Computed values

rev-vdW-DF2 gives HfZrS4 (hafnium zirconium sulfide) (#12) (C2/m ordering, 67% unlike pairs) (remark: doubtful: it relaxed to a cell whose proportions differ from the given one's by over 8%) a relative energy taking the C2/m atomic ordering with 33% unlike-species pairs as zero of 0.324 meV per atom.
LDA gives Sc3In2Al3N8 (scandium indium aluminum nitride) (#8) (Cm ordering, 50% unlike pairs) (remark: doubtful: it includes the strain energy of another functional's geometry) a relative energy taking the C2/m atomic ordering with 33% unlike-species pairs as zero of -0.101 meV per atom.
WC predicts that HfMo2N3 (C2/m) (C2/m order with 50% unlike pairs) (remark: doubtful: it includes the strain energy of another functional's geometry) has a relative energy taking the C2/m atomic ordering with 33% unlike-species pairs as zero of -31.33 meV per atom.